Calculated properties

1. TaNbIrPt (Pmmm, orthorhombic): r2SCAN bulk modulus B_0 273 GPa
2. KHfH2Cl8 (P-1): r²SCAN+rVV10 shifted to the HSE06 gap long-wavelength refractive index 1.80, ion-clamped dielectric constant 3.23, refractive index at 589 nm 2.10, long-wavelength birefringence 0.318, birefringence Δn at 589 nm 0.977, photon energy hν at the 1 per micron onset of direct absorption 2.00 eV
3. La₂MgZn₄Ge₃ (P4̄m2, tetragonal): r2SCAN DOS at E_F 0.25 per eV per atom
4. Co2Pd6Cu (Fmmm): r²SCAN + SOC orbital moment μ_L of Co for b-axis magnetisation 0.091 μ_B, orbital moment μ_L of Cu for b-axis magnetisation 0.003 μ_B, Co orbital moment for magnetization along the c axis 0.079 μ_B, Cu orbital moment for magnetization along the c axis 0.006 μ_B